{"formula": "LiGdF4 (lithium gadolinium fluoride)", "sg": "I41/a", "xc": "r2SCAN", "elastic constant C33 [GPa]": 161, "elastic constant C44 [GPa]": 38.2, "elastic constant C66 [GPa]": 24.6}
{"formula": "LiAlSi2O6", "sg": "C2/c", "xc": "BLYP", "elastic constant C33 [GPa]": 245, "elastic constant C44 [GPa]": 92.7, "elastic constant C66 [GPa]": 49.2}
{"formula": "BiPdLa", "sg": "F-43m", "xc": "RPBE", "elastic constant C33 [GPa]": 110, "elastic constant C44 [GPa]": 26.4, "elastic constant C66 [GPa]": 26.4}
{"formula": "Cr2Ca3Si3O12", "sg": "Ia-3d", "expt.": "C44 = 84 GPa (uvarovite, garnet, single crystal, 298 K)", "xc": "vdW-DF-cx", "elastic constant C33 [GPa]": 294, "elastic constant C44 [GPa]": 79.7, "elastic constant C66 [GPa]": 79.7}
{"formula": "chalcopyrite zinc tin arsenide", "xc": "r2SCAN+D3", "elastic constant C33 [GPa]": 98.3, "elastic constant C44 [GPa]": 47.8, "elastic constant C66 [GPa]": 47.9}
{"formula": "Bi12GeO20", "sg": "I23", "expt.": "C44 = 25.5 GPa (single crystal, 300 K)", "xc": "revTPSS", "elastic constant C33 [GPa]": 124, "elastic constant C44 [GPa]": 26.5, "elastic constant C66 [GPa]": 26.5}
{"formula": "NaSi3BO8", "sg": "P-1", "xc": "HSEsol", "elastic constant C33 [GPa]": 115, "elastic constant C44 [GPa]": 59.4, "elastic constant C66 [GPa]": 38.3}
{"formula": "NaTl-type InLi", "expt.": "C44 = 26.66 GPa (single crystal, 293 K, ultrasonic)", "xc": "PBE+D3", "elastic constant C33 [GPa]": 43.2, "elastic constant C44 [GPa]": 32.7, "elastic constant C66 [GPa]": 32.7}